DFT results

Crystal & Space group & System & Theory & Remark & Result \\
\hline
Mo & Im-3m & Ag on Mo's site & optB86b-vdW on r2SCAN geometries & not checked against measurements & heat of solution of Ag from bulk silver 1.83 eV \\
amorphous SiOCN containing 11 atomic percent hydrogen (modeled as Si$_{40}$O$_{40}$N$_{18}$C$_{10}$H$_{14}$) & - & one triplet O2 molecule, at one cell's lowest site, centred 2.95 Å from the nearest atom of the undisturbed glass, closest contact O to H 2.54 Å & r2SCAN+rVV10 & not checked against measurements; the glass is a bond-switching model; the search can miss sites where the gas takes an electron or reacts & solution energy (relative to the free gas, negative if bound) -0.30 eV; zero-point vibrational energy (ZPVE) correction to the solution energy 0.02 eV \\